{"compound": "Ga2Al2NP3", "space_group": "Cm", "system": "+1% (100) biaxial strain", "method": "GFN1-xTB (tight binding)", "energy difference ΔE with respect to the unstrained lattice [meV atom⁻¹]": 1.937, "average of the two in-plane principal stresses (tension taken as positive) [GPa]": 1.564}
{"compound": "HfPt2S2Se4", "space_group": "P3m1", "system": "-1.6% (0001) biaxial strain", "method": "r2SCAN+D3(BJ)", "calculated band gap [eV]": 0.58}
{"compound": "1T-vanadium diselenide", "system": "under 0.5 GPa", "method": "r2SCAN+D3(BJ)", "magnetic moment per atom [μB per atom]": 0.36}
{"compound": "BaSr2Ti3O9", "space_group": "P-3m1", "system": "+0.8% (0001) biaxial strain", "method": "r2SCAN", "hole effective mass mh* harmonically averaged over directions [m_0]": 1.176, "energy difference ΔE with respect to the unstrained lattice [meV atom⁻¹]": 1.673, "average of the two in-plane principal stresses (tension taken as positive) [GPa]": 3.057}